DFT results

DFT-LDA gives a neutral Sn vacancy (site 3 of 4) in Si5GeSn4 (Imm2) (30-atom cell) a computed gap between the highest occupied and lowest unoccupied levels of 0.000 eV.

HSE gives a Mo-for-Cu substitution in CuBC<sub>4</sub>N<sub>4</sub> (P-43m) (1 out of 4) (remark: doubtful: the cell's symmetry or starting geometry may have kept it from a lower structure) a computed gap between the highest occupied and lowest unoccupied levels of 0.358 eV.

r²SCAN gives a neutral P-on-In antisite (site 1 of 3) in In7GaP8 (Fmm2) (32-atom cell) a computed gap between the highest occupied and lowest unoccupied levels of 0.000 eV.

RS-DDH gives a neutral H vacancy (site 1 of 2) in LiH3O2 (C2/m) (48-atom cell) a computed gap between the highest occupied and lowest unoccupied levels of 5.699 eV, a M<sub>tot</sub> per cell of 1 μB and a largest on-site spin moment of 0.362 μB.

DD-r2SCANH predicts that a neutral H self-interstitial in CoC<sub>4</sub>N<sub>2</sub>H<sub>8</sub>O<sub>4</sub> (C2/m) (38-atom simulation cell) has a computed gap between the highest occupied and lowest unoccupied levels of 1.629 eV, a M<sub>tot</sub> per cell of 5 μB and a largest on-site spin moment of 2.739 μB.

HSE predicts that Cl substituting for Se in Hg4S2SeTe (Pmm2) (1 in 4) has a computed gap between the highest occupied and lowest unoccupied levels of 0.000 eV.

DD-r2SCANH predicts that an O-for-F substitution (next to 8 F, 1 La, 1 Na and 2 Sr) in LaSrNaF<sub>6</sub> (P3) (x_O = 16.7%) has a computed gap between the highest occupied and lowest unoccupied levels of 7.319 eV, a M<sub>tot</sub> per cell of 1 μB and a largest on-site spin moment of 0.931 μB.

optPBE-vdW gives neutral P on the Ga site (site 4 of 5) in AlGa<sub>5</sub>PSb<sub>5</sub> (P1) (24-atom simulation cell) a computed gap between the highest occupied and lowest unoccupied levels of 0.000 eV.

HSE predicts that neutral Mg on the Se site (site 2 of 2) in MnMgSe<sub>2</sub>O<sub>8</sub> (I-4m2) (36-atom simulation cell) has a computed gap between the highest occupied and lowest unoccupied levels of 1.964 eV, a M<sub>tot</sub> per cell of 11 μB and a largest on-site spin moment of 4.615 μB.

rev-vdW-DF2 predicts that Hf<sub>2</sub>SeTe<sub>3</sub> (P-3m1) has a computed gap between the highest occupied and lowest unoccupied levels of 0.000 eV.

vdW-DF3-opt2 predicts that CdCu<sub>2</sub>GeS<sub>2</sub>Te<sub>2</sub> (C2) has a computed gap between the highest occupied and lowest unoccupied levels of 0.036 eV.

HSE predicts that a Rb-for-Ba substitution (6-fold site) in Mg<sub>2</sub>Ba<sub>3</sub>As<sub>4</sub> (C2/m) (1 out of 12) has a computed gap between the highest occupied and lowest unoccupied levels of 0.000 eV.